Calculated properties

- a single Ge adatom on Ru(0001), with a full layer of H in fcc hollows: r²SCAN+rVV10 (remark: not checked against measurements) adsorption energy from the free atom (negative if bound) -3.982 eV
- reaction Co(tmeda)Cl2(g) + 2/7 O2(g) → Co(s) + 6/7 tmeda(g) + 2/7 HCN(g) + 4/7 CO(g) + 2 HCl(g), tmeda: tetramethylethylenediamine: RPBE//rev-vdW-DF2 (remark: this method missed its lab check, putting depositions too far uphill) electronic reaction energy 0.59 eV, reaction free energy with each gas at 1 bar (200 °C) -1.41 eV, reaction free energy with each gas at 1 bar (300 °C) -1.75 eV, reaction free energy with each gas at 1 bar (400 °C) -2.10 eV
- InP [F-43m], Mn on In's site at the P core of the 90° Shockley partial, Burgers vector 1/6⟨112⟩, line along ⟨110⟩, glide plane (111), core structure: glide set, with the double-period reconstruction, one defect per 16.7 Å of line: dielectric-dependent r²SCAN hybrid on r²SCAN geometries (remark: the same calculation in r2SCAN missed its lab check in Si; includes the potential of a charged line, which depends on the cell) binding energy to the dislocation (positive if they attract, charge -1) 0.56 eV
- the reaction SiH2Cl2* → SiHCl2* + H* on Si-terminated TaSi2(10-12) precovered with 17.7 Ta per nm², 1.53 nm² cell: harmonic transition-state theory on optB88-vdW//rev-vdW-DF2 (remark: the same calculation in rev-vdW-DF2 missed its lab check on clean surfaces' barriers; the layer has a lower arrangement that the search missed; the barrier may be far too high, as the path may not begin at the reactant's lowest pose; the saddle is mainly another motion than the bond's breaking; further bonds break past the saddle) log10 of the reaction probability per collision from the gas (300 °C) 0.0
- m-zirconia, F_O-F_O, charge +1, spin 1/2, on the O site with 3 Zr at a mean 2.09 Å and the O site with 3 Zr at a mean 2.09 Å, about C1 symmetry, nucleus: Zr with 7 O at 2.07 to 2.30 Å, 3.33 Å from the atom with the most spin: DD-PBE0 on HSE06 geometries (remark: not checked against measurements) quadrupole coupling eQVzz/h of ⁹¹Zr -21.4 MHz
- gaseous AlMe3(PH3), name: trimethyl(phosphine)aluminium: binary-encounter-Bethe (BEB) theory on G0W0 levels//ωB97X-D3(BJ) (remark: not checked against measurements) total electron-impact ionization cross section at 10 eV 0.172 Å², total electron-impact ionization cross section at 12 eV 1.03 Å², total electron-impact ionization cross section at 15 eV 3.29 Å², total electron-impact ionization cross section at 20 eV 8.01 Å², total electron-impact ionization cross section at 30 eV 14.2 Å², total electron-impact ionization cross section at 50 eV 18.3 Å²
- zinc-blende GaP [F-43m], Si on Ga's site next to a vacancy of P, charge +1, spin 1/2, about Cs symmetry, nucleus: P with 1 Si at 2.29 Å and 3 Ga at 2.39 Å, 2.29 Å from the atom with the most spin, mean of 2 alike: DD-PBE0 on HSE06 geometries (remark: this charge is never the stable one; the isotropic part lacks core polarization) isotropic ³¹P hyperfine coupling a 66.9 MHz, axial ³¹P hyperfine coupling b (A∥ = a + 2b) 15.7 MHz
- gaseous CrCpF, name: (cyclopentadienyl)fluorochromium: ωB97X-D3(BJ) shortest Cr-C distance (center to ligand) 2.276 Å, longest Cr-C distance (center to ligand) 2.326 Å, Cr-F distance 1.823 Å, Cp-Cr-F angle 156 degrees
- the reaction CCCHC(C)O* → CHCC* + CCO* on Al/Cu-terminated η2-CuAl(001) (axes b < c < a): optB88-vdW//rev-vdW-DF2 (remark: not checked against measurements; the surface itself rearranges) reaction energy (each species adsorbed separately) 0.73 eV
- cubic Y2O3 [Ia-3], Ca on Y's site next to Ge on Y's site, charge +2, spin 1, on the Y site with 6 O at a mean 2.28 Å and the Y site with 6 O at a mean 2.28 Å, about C1 symmetry, nucleus: Y with 6 O at 2.20 to 2.46 Å, 4.7 Å from the atom with the most spin: r²SCAN on HSE06 geometries (remark: the isotropic part lacks core polarization) isotropic ⁸⁹Y hyperfine coupling a 4.17 MHz, axial ⁸⁹Y hyperfine coupling b (A∥ = a + 2b) 0.10 MHz
- pre-reactive complex for the protonolysis reaction WO(CH3O)2Cl2 + CH3OH → WO(CH3O)3Cl + HCl in the gas phase, singlet spin state: ωB97M-V//ωB97X-D3(BJ) (remark: not checked against measurements) enthalpy at 298 K relative to the separated reactants -58.2 kJ/mol
- loss of one Cl atom from adsorbed BHCl2 to the Rh(100) surface, leaving BHCl* and Cl*: harmonic transition-state theory on rev-vdW-DF2 (remark: this method missed its lab check on barriers; further bonds break past the saddle) log10 of the forward rate constant in s⁻¹ (200 °C) 12.7, log10 of the forward rate constant in s⁻¹ (300 °C) 12.7, log10 of the forward rate constant in s⁻¹ (400 °C) 12.7, log10 of the backward rate constant in s⁻¹ (300 °C, per site at unit coverages) 8.0, log10 of the reaction probability per collision from the gas (300 °C) 0.0
- isolated Pb atom on defective free-standing ML InSe (one V_Se, upper face): rev-vdW-DF2 on r²SCAN+rVV10 geometries (remark: not checked against measurements; assumes that the spin changes freely) barrier to pass through the sheet from where it lands (from above) 1.21 eV, barrier to pass through the sheet from where it lands (from below) 1.34 eV
- bare β-Ga2O3(010), surface Ga atom (bonded to 3 O, and to O of the adsorbate; 0.1 Å below the adsorbate-free surface's top heavy atom) beside intact adsorbed acetylacetone (enol), coverage 0.73 per nm²: HSE06 ΔSCF on r²SCAN+rVV10 geometries (remark: its lab check passed, but had no case like this; the surface is metastable, as it has a lower form; at best metastable, as a reacted form is lower; a bond of the surface opens) core-level Ga 2p3/2 binding-energy shift (relative to the substrate's own line) -0.27 eV
- α-cristobalite SiO2(101) surface with 4.9 NH2 groups per nm², etch step (*O)SiF3 + HF(g) + HF(g) → *OH + HF(g) + SiF4(g) (HF breaking the last Si-O back bond, with a second HF as the proton's relay; once the site has reacted with 2 HF), lateral cell size: 1.63 nm²: transition-state theory on r²SCAN+rVV10 (remark: this method missed its lab check on barriers; a higher saddle may lie on the way; a lower path may exist; a proton is already shared or passed in the adsorbed state; other bonds change too; the surface is metastable, as it has a lower form) log10 of the rate constant of crossing the barrier in s⁻¹ (from the adsorbed state, 25 °C) -15.5, log10 of the rate constant of crossing the barrier in s⁻¹ (from the adsorbed state, 250 °C) -3.2, log10 of the rate constant of crossing the barrier in s⁻¹ (from the adsorbed state, 600 °C) 3.4
- W/Pt(111) (single W adatom, 0.25 ML I): DFT-PBEsol (remark: the added element's arrangement is assumed) distance to the nearest Pt atom (at its lowest site) 2.33 Å, height above the clean surface's outermost atom (at its lowest site) -0.40 Å, Bader charge (at its lowest site) 1.22 e, magnitude of its Hirshfeld spin moment (at its lowest site) 0.00 μB
- bulk GaN (P63mc) in which lead occupies 6.25% of the gallium positions (impurity density 2.7×10²¹ cm⁻³), periodically repeated neutral dopants, lattice constants fixed at the undoped r2SCAN values, no SOC: LAK on r²SCAN geometries (remark: not checked against measurements; its carriers are neither clearly free nor bound) mean energy of the minority-spin Pb s level in the conduction band (above the valence band edge) 3.38 eV, bottom of the minority-spin Pb s level in the conduction band (above the valence band edge) 3.11 eV, top of the minority-spin Pb s level in the conduction band (above the valence band edge) 3.65 eV, filling of the minority-spin Pb s level in the conduction band 0.0 %, share on Pb of the minority-spin Pb s level in the conduction band 32 %
- Si(100)-(2×1) surface with all dimers doubly occupied by Br (one per dimer atom), one impact of a neutral 25 eV Br atom, incident along the surface normal, aim point 0.1 Å from the topmost Si, trajectory 0.77 Å from Br (2.1 Å above the top) and 0.10 Å from a top Si, T = 0 K: DFT-r2SCAN (remark: not checked against measurements; one trajectory, not a mean) lasting energy change (of the relaxed slab holding the Br and whatever left it, at rest, over the untouched slab and the free projectile) 4.45 eV
- reaction SiH3CH3* → CH3* + SiH3* on Si-terminated NbSi2(10-12) precovered with 7.8 CH3 per nm², periodic surface cell of 1.53 square nanometres: harmonic transition-state theory on r²SCAN+rVV10//rev-vdW-DF2 (remark: the same calculation in rev-vdW-DF2 missed its lab check on clean surfaces' barriers; the barrier may be far too high, as the path may not begin at the reactant's lowest pose; the surface itself rearranges; the layer rearranges into a higher form than its reference, and a lower one may exist; may include a further rebuilding of the surface; only an estimate, as no saddle converged) log10 of the reaction probability per collision from the gas (300 °C, if the layer doesn't block it) -14.9
- inward diffusion of N at the stepped Mo(321) surface, the most weakly bound atom of an adsorbed layer of 10.8 N atoms/nm² (6 per cell), with the others left on the surface, from its most stable site up to 2.15 Å deep to that 2.15 to 4.3 Å deep: rev-vdW-DF2 + harmonic transition-state theory (remark: not checked against measurements; metastable, as a structure with another adatom moved lies lower; a whole plane shifted sideways, so it may depend on the slab's size) log10 of the rate constant in s⁻¹ (200 °C) -6.6, log10 of the rate constant in s⁻¹ (300 °C) -3.2, log10 of the rate constant in s⁻¹ (400 °C) -0.8
- alpha-alumina, Cl_O-Si_Al, charge +1, spin 1/2, about C1 symmetry, nucleus: O with 1 Si at 1.72 Å and 3 Al at 1.89 to 2.15 Å, 1.72 Å from the atom with the most spin: DD-PBE0 on HSE06 geometries (remark: this charge is never the stable one; the sign means little, as η is near 1) quadrupole coupling eQVzz/h of ¹⁷O -3.06 MHz
- Mn at the Rh(111)/α-quartz SiO2(0001) coincidence interface with O-terminated SiO2, area per solute 0.81 nm², supercell with 13:4 surface cells, rotation angle 13.9°, in-plane strains in SiO2 of -1.5% and -1.5%: RPBE (remark: the same calculation in r2SCAN missed its lab check; an idealized interface, with no sites tried inside the SiO2; the fracture surfaces are metastable; the bare oxygen-rich face may have a lower form) Rice-Wang change in the work of separation per solute atom (negative if embrittling) (solute on the Rh fracture surface) 1.11 eV
- thermal ALD of Ni on Ni(111) from Ni(tmeda)Cl2, then CH3CH2OH, doses: 10 Pa for 2 s then 100 Pa for 10 s, with 5 s purges, tmeda: tetramethylethylenediamine: a mean-field microkinetic model on RPBE//rev-vdW-DF2 (worse than guessing on published processes) (remark: this model missed its lab check; the model has no sink for the precursor's carbon, so any that stays limits growth; the precursor may be bound too weakly, as this method favours another spin; no growth of Ni, with solid C favoured; that may be false, as this functional puts deposition too far uphill) net Ni growth per cycle (100 °C) 0.00 atoms/nm², net Ni growth per cycle (200 °C) 0.00 atoms/nm², net Ni growth per cycle (300 °C) 0.028 atoms/nm²
- (111)-oriented TiN with one NH on every N site of the next growth layer, C atom (bonded to 2 C and O) of intact adsorbed hexafluoroacetylacetone (enol), θ = 1.08 nm⁻²: PBEsol ΔSCF on r²SCAN+rVV10 geometries (remark: not checked against measurements; an idealized termination; a bond of the surface opens) core-level C 1s binding-energy shift (relative to C bonded to O and 2 C in gaseous Hhfac, 1.23, 1.43 and 1.54 Å from its heavy neighbours, after adding the adsorbate-free surface's work function) -5.59 eV